According to ωB97M(2)//PBE0-D3(BJ), the gas-phase reaction Pb(NEtMe)4 → PbH(NEtMe)3 + MeN=CHMe (remark: not checked against measurements) has a reaction enthalpy at 298 K of 59.1 kJ/mol.
According to rev-vdW-DF2 on r2SCAN+rVV10 geometries, single Ni atom on a pristine graphene monolayer without a substrate (remark: the same calculation in r2SCAN+rVV10 missed its lab check) has a binding energy (at its deepest site, against the free atom, positive if bound) of 1.51 eV and an energy relative to the free atom (at the transition state for passing through) of 6.68 eV.
According to LAK on r2SCAN geometries, a Ga atom (neighbours O at 1.84, 1.85, 1.85 and 1.90 Å; nearest metal Ga at 3.05 Å; 4.12 Å from the defect) at an O vacancy (charge +1; the missing O was bonded to 1 In, 1 Ga and 2 Zn; nearest metals Ga at 1.6 Å, Zn at 2.1 Å, In at 2.3 Å, Zn at 2.7 Å and Ga at 3.4 Å) in a-InGaZnO$_{4}$ model prepared by cooling at 270 K/ps (remark: a learned potential made the glass; the structure isn't a minimum in HSE06; this form is never the stable one in HSE06) has a net s spin on the atom (in its PAW sphere) of 0.003 electrons, a net p spin on the atom (in its PAW sphere) of 0.006 electrons and a net d spin on the atom (in its PAW sphere) of 0.002 electrons.
At the PBEsol ΔSCF on r2SCAN+rVV10 geometries level, a surface O atom (bonded to 2 H and Zn; donating an H bond to Br, donating an H bond to O; 0.6 Å above the adsorbate-free surface's top heavy atom) beside reacted HBr (split into Br (on Zn) and H (on O)) on hydroxylated wz-ZnO(0001) (5.6 μ-OH nm⁻²) (coverage 0.92 per nm²) (remark: its lab check passed, but had no case like this; the slab has an unscreened polarization field; the slab's own field lowers the top's lines by roughly 0.2 eV against the substrate's; other products may be lower) shows a core-level O 1s binding energy (from the vacuum level of the adsorbate-free surface, calibrated to one measured line) of 536.20 eV and a core-level O 1s binding-energy shift (relative to the substrate's own line) of 2.67 eV.
At the r2SCAN+rVV10 level, t-phase HfO$_{2}$ (space group P42/nmc) with 12.5 cation% Gd and 12.5 cation% Nb (stress-free, one quasi-random Hf24Gd4Nb4O64 cell) (remark: not checked against measurements; the tetragonal cell is distorted, and is tetragonal only on average) shows a mean optical permittivity of 4.85.
At the r2SCAN+rVV10 level, one H2O molecule in densified SiO$_{2}$ glass (at one cell's bottleneck, in a ring of 10 Si and 10 O atoms, centred 1.53 Å from the nearest atom of the undisturbed glass, closest contact H to O 1.48 Å) (remark: the glass is a bond-switching model; a lower path may be missing) shows a length of the hop over the barrier of 5.8 Å, a largest net move of an atom of the glass in the hop over the barrier of 0.2 Å, a barrier of that single hop from its shallower side (at coarser settings) of 0.97 eV and a barrier of that single hop from its deeper side (at coarser settings) of 1.13 eV.
According to scalar-relativistic PBE0, an isolated pair of neutral Sr and Rh atoms (lowest electronic state found, spin-unrestricted) (remark: unlike r2SCAN's) has a net number of unpaired spins (0.4 Å apart) of 3.
According to rev-vdW-DF2//r2SCAN+rVV10, ZnMe2 adsorbed on β-Si3N4(0001) with 6.0 NH2 and 6.0 NH per nm² (coverage 0.67 per nm², intact) (remark: not checked against measurements) has an adsorption energy (negative if bound) of -0.39 eV.